At the r2SCAN meta-GGA level, S at the bcc W Σ9 (114)[1-10] symmetric tilt GB (most stable interstitial site, one solute atom per 0.85 nm²) (remark: this method missed its lab check) shows a segregation energy from substitutional solution in bulk tungsten (negative when the solute is bound) of -3.71 eV.